Simulation summary

With r²SCAN, we obtain for AgAu7Sn2Sb2 (I4/mmm) a formation energy of -0.02 eV per atom. Calculations on BiAlO₃ (Pcca, orthorhombic) with r²SCAN yield an elastic constant (C11) of 200 GPa, an elastic constant (C12) of 75.2 GPa, an elastic constant (C13) of 43.1 GPa, an elastic constant (C22) of 203 GPa, an elastic constant (C23) of 86.5 GPa and an elastic constant (C33) of 121 GPa. Calculations on C₁₆H₁₄CdN₆ (P2₁/c, monoclinic) with r2SCAN+rVV10 shifted to the HSE06 gap yield a refractive index at 589 nm (at 22° from c) of 1.78, a refractive index at 589 nm (along b) of 1.89 and a refractive index at 589 nm (at 21° from a) of 1.93. With r2SCAN shifted to the HSE06 gap, we obtain for K2BO2(OH) (Pnma) a refractive index at 589 nm (along a) of 1.55, a refractive index at 589 nm (along b) of 1.50 and a refractive index at 589 nm (along c) of 1.55. Calculations on Ta₃Al (Pm-3n, cubic) with r²SCAN yield a shear modulus of 38.1 GPa, a Young's modulus of 107 GPa, a Poisson ratio of 0.40, a density of 13.6 g/cm³, a hydrostatic bulk modulus of 186 GPa and a universal anisotropy index of 5.9. With r2SCAN shifted to the HSE06 gap, we obtain for FeV₂Se₄ (Cm, monoclinic) a refractive index at long wavelengths of 4.15, an electronic permittivity of 17.3, a refractive index at 589 nm of 3.29, a birefringence at long wavelengths of 0.429, a birefringence at 589 nm of 0.209 and an onset of direct absorption at 1 per μm of 0.79 eV. With r2SCAN+rVV10, we obtain for In5Bi2 (C2/m) a volume of 28.2 Å³ per atom. Calculations on thallium(I) arsenate (P6₃, hexagonal) with GW (G0W0 from r2SCAN) yield a computed band gap of 4.22 eV. Calculations on Hf₆RhAl₂ (P-62m, hexagonal) with r²SCAN yield a states at the Fermi level of 0.89 per eV per atom. Calculations on CaCuGe₃ (C2/m, monoclinic) with r²SCAN yield a nearest neighbours (Cu–Ge) of 2.35 Å and a nearest neighbours (Ca–Ge) of 3.10 Å. Calculations on Mg₈PdSn₂ (Immm, orthorhombic) with r²SCAN yield a plasma frequency of 4.37 eV, a rms Fermi velocity of 7.35 ×10⁵ m/s, a resistivity times mean free path of 20.1 ×10⁻¹⁶ Ω m², a lowest plasma frequency of 3.65 eV, a highest plasma frequency of 5.20 eV and a resistivity times mean free path along best axis of 15.2 ×10⁻¹⁶ Ω m². With r²SCAN, we obtain for YAgAl3 (I-4m2) (remark: metallic, and in good metals electrons carry most of the heat) a bulk over shear modulus of 1.68, a longitudinal sound speed of 5.68 km/s, a transverse sound speed of 3.27 km/s, a mean sound speed of 3.63 km/s, a Debye temperature of 401 K and a minimum lattice thermal conductivity of 0.94 W/(m K).